compound	symmetry	system	method	remark	result
SiBCN glass (H atomic fraction 8%, model stoichiometry Si28B24N54C8H10)	-	reaction Si-N + H2O → Si-OH + H-N of one molecule with one Si-N bond, at one 1.72 Å bond picked as typical, with the attacked Si bonded to 3 N and 1 C, and the leaving N to 1 B and 2 Si at angles of 108° and 117° to the bond, with the molecule beside it, before it reacts	r²SCAN+rVV10	the glass is a bond-switching model; other bonds change too	net atomic charge on the attacked Si (Bader) 2.99 e; QTAIM charge of the leaving N atom -2.29 e; Bader charge of the molecule-derived O -1.43 e; AIM charge on the hydrogen atom being transferred 0.63 e
fifth transition state in the aqueous cleavage of the Si-O bond of SiF3-OB(OH)3⁻ (a cluster model of borosilicate glass) by water (helped by H3PO4)	-	3 further explicit waters, etchant at 1 mol/L, associative path; at this point: Si-O breaks	ωB97M-V/SMD//B3LYP-D4	-	Wiberg bond index of the Si–O bond to the leaving group 0.05; IAO charge on the central Si atom 2.02 e; IAO charge on the leaving O -0.79 e
CH2CHC/Al3Ti(110) (Al-terminated)	-	-	r²SCAN+rVV10//rev-vdW-DF2	the same calculation in rev-vdW-DF2 missed its lab check	formation energy ΔE_f with respect to gaseous CH4 and H2 3.75 eV
h-boron nitride	P63/mmc	V_B–H_i, at the measured lattice, charge 0, Cs symmetry, local vibrational mode: the only one, mainly a stretch of N-H	DFT-HSE06	-	harmonic vibrational frequency 3405 cm-1
Ca2CdPt2	Immm	r2SCAN-relaxed structure, a < b < c	LAK	-	resistivity–mean free path product for transport along a, constant-λ approximation 11.6 ×10⁻¹⁶ Ω m²; ρ₀λ product along b (constant mean free path approximation) 13.9 ×10⁻¹⁶ Ω m²; c-axis ρ₀λ figure of merit in the constant-mean-free-path approximation 21.7 ×10⁻¹⁶ Ω m²; ρ_0λ from the directionally averaged conductivity in the constant-mean-free-path approximation 14.7 ×10⁻¹⁶ Ω m²
HBr adsorbed on the hydroxylated monoclinic ZrO2 (-111) surface (4.5 bridging OH/nm²)	-	molecular adsorption, coverage 0.75 nm⁻²	RPBE-D3//r²SCAN+rVV10	not checked against measurements; at best metastable, as a reacted form is lower in r2SCAN+rVV10	electronic adsorption energy ΔE_ads, exothermic negative -0.31 eV
the reaction CHC* + O* → C2* + OH* on Co(0001)	-	-	rev-vdW-DF2	this method missed its lab check	barrier height from the separately adsorbed reactants 1.54 eV
cubic gallium arsenide	-	Bi_As center	DD-RSH-CAM	this charge state isn't settled	r_min(Bi–Ga), charge state q = +1 2.63 Å; Bi dopant offset from the lattice site at q = +1 0.02 Å